Simulation summary

1. AgHg2InS4 (I-42m), +1% uniaxial strain along [001]: GGA-PBEsol energy relative to the unstrained cell 0.194 meV/atom, uniaxial stress, positive in tension 0.255 GPa
2. ScIn2AlN4 (Cmmm), -3% uniaxial strain along [001]: PET-MAD-S 1.6 (machine-learned potential) energy relative to the unstrained cell 11.23 meV/atom, uniaxial stress, positive in tension -11.02 GPa